According to DFT (LDA), a Ge_Si center in Pd₂Si in P4/nmm, no. 129 (1/8 substitution) (remark: doubtful: it includes the strain energy of another functional's geometry) has a substitution energy of 0.5 eV.

According to hybrid DFT (HSE06), Y substituting for Zr (site 1 of 2) in Hf4Zr3Ti in Pmn21 (1 in 12) has a substitution energy of 0.5 eV.

According to PET-OMat-S (machine-learned potential), Y substituting for Ag in chalcopyrite AgGaS2 in I-42d (1 in 16) has a substitution energy of -2.3 eV.

At the PET-MAD-S 1.6 (machine-learned potential) level, a Sn_In center in InCu₄Pd in F-43m, no. 216 (1/4 substitution) shows a substitution energy of 0.3 eV.

According to MACE-MPA-0+D3(BJ) (machine-learned potential), a La_Ba center in PbBa₂B₆O₁₂ in R-3, no. 148 (1/4 substitution) has a substitution energy of -1.1 eV.

At the DFT-PBEsol level, a Cu_Ru center in Ga₄Ir₂RuSr in R-3m, no. 166 (1/4 substitution) shows a substitution energy of 0.4 eV.

According to MACE-MPA-0 (machine-learned potential), a Mg_Co center in ZrCo₂Si₂ in I4/mmm, no. 139 (1/10 substitution) has a substitution energy of 2.1 eV.

At the DFT-PBEsol level, Ru substituting for Rh in TiVRhGa in F-43m (1 in 8) shows a substitution energy of 0.4 eV.